Compound; Symmetry; Case; Functional; Remark; Result
zincite (zinc oxide); -; Cu_{Zn} center, charge +1, spin 1, about C1 symmetry, nucleus: Zn with 4 O at 1.95 to 2.04 Å, 3.27 Å from the atom with the most spin; HSE; -; "quadrupole coupling eQVzz/h of ⁶⁷Zn 12.1 MHz; field-gradient asymmetry η 0.24; net spin on the atom (in its Voronoi cell) 0.004 electrons; net s spin on the atom (in its PAW sphere) -0.002 electrons; net d spin on the atom (in its PAW sphere) 0.007 electrons"
IGZO (InGaZnO4); #10; V_{Ga}–Si_{Ga} pair, Ga and Zn ordered in rows, charge -1, spin 1/2, about C1 symmetry, nucleus: Zn with 4 O at 1.97 to 2.00 Å, 2.0 Å from the atom with the most spin; PBEsol on HSE06 geometries; this charge is never the stable one; "quadrupole coupling eQVzz/h of ⁶⁷Zn 8.36 MHz; net spin on the atom (in its Voronoi cell) 0.018 electrons"